| compound | symmetry | case | theory | result |
|---|---|---|---|---|
| Au₃Sr₂Ge | R3̄m | +0.75% (0001) biaxial strain | WC | density of states within about 0.2 eV of the Fermi energy 0.407 states/eV per atom |
| dicalcium cuprate (Ca₂CuO₃) | Immm | -1% uniaxial deformation along [100] | PBEsol | density of states within about 0.2 eV of the Fermi energy 0.116 states/eV per atom; strain energy per atom 0.669 meV per atom; uniaxial tensile stress (negative in compression) -1.788 GPa |
| PtAgZn2 | Fm-3m | - | LDA | density of states within about 0.2 eV of the Fermi energy 0.303 states/eV per atom; avg. Fermi velocity v_F 11.01 10⁵ m/s |
| TiSc₂SiC | P4/mmm | same cell size and shape as Sc₂TiGaC | TASK | density of states within about 0.2 eV of the Fermi energy 0.622 states/eV per atom |
| MgSc2Al | Fm-3m | - | rSCAN | density of states within about 0.2 eV of the Fermi energy 0.598 states/eV per atom; avg. Fermi velocity v_F 3.615 10⁵ m/s |
| Zn₃V | Cmcm | - | r2SCAN | density of states within about 0.2 eV of the Fermi energy 0.419 states/eV per atom; spin polarisation in the vicinity of the Fermi level -48.67 %; maximum spin magnetic moment on a single atom 1.072 μ_B; total-energy difference E − E_Pm3̄m 92.63 meV per atom |
| ZrY₂P₃ | I4/mmm | -0.5% (001) biaxial strain | PBEsol | density of states within about 0.2 eV of the Fermi energy 0.259 states/eV per atom; strain energy per atom 0.964 meV per atom; average in-plane stress (σ_xx + σ_yy)/2 (tensile > 0) -1.490 GPa |
| PtHfSe₃Te | P3m1 | - | LDA+SOC | density of states within about 0.2 eV of the Fermi energy 0.238 states/eV per atom |